Calculations on a random distribution of W on the Al sublattice of RuAl (space group Pm-3m, no. 221) (Al-site fraction 24%, overall site fraction 11.8/100, no phonons, direction-averaged) with PBEsol + Kubo-Greenwood yield a residual resistivity of 122 μΩ cm and a residual resistivity per defect concentration of 10 μΩ cm per % of sites.
With PBEsol + Kubo-Greenwood, we obtain for a random distribution of Zn on the Al sublattice of CuAl2 (space group I4/mcm, no. 140) (Al-site fraction 9%, overall site fraction 6.2/100, no phonons, direction-averaged) (remark: may be somewhat high, as the method gives the perfect crystal a resistivity too) a residual resistivity of 3.7 μΩ cm and a residual resistivity per defect concentration of 0.60 μΩ cm per % of sites.